rhombohedral Al1 Nb2 V3 [R-3m, no. 166] was studied in PET-MAD-S 1.6 (machine-learned potential), where its incompressibility equals 142 GPa.
Within HSE06, the Pd_Sn defect in rock-salt SnTe (substitution level 1/16) is found to have a computed HOMO-LUMO gap of 0.000 eV.
Se substituting for As in Ga6N2P3As [P3m1] (1 in 4) was studied in r²SCAN (remark: doubtful), where its energy of substitution equals 0.0 eV.
The (10-10) facet of hexagonal Cu1 Ge2 Mg3 Y3 [P-62m, no. 189] (6.2 Å slab) was studied in WC (remark: doubtful), where its DOS near EF (about ±0.2 eV) equals 0.593 states/eV per atom.
Within r2SCAN+D3(BJ)-ATM, a neutral H interstitial in BiSF [Pnma] (24-atom cell) is found to have a computed max. energy gap near EF of 2.146 eV and a computed HOMO-LUMO gap of 0.000 eV.
Within r²SCAN, the (101) surface of Rb2Hg2SnI4 [I4/mmm] (18.8 Å film) is found to have an ionization potential of 4.5 eV.
TiNbRuAl5 [P4/mmm] was studied in HSE06, where its volume equals 15 Å³ per atom.
Hf substituting for Zr (3-fold site) in Zr3C2Sn [P63/mmc] (1 in 18) was studied in MS-PBEl (remark: doubtful: it includes the strain energy of another functional's geometry), where its energy of substitution equals 0.1 eV.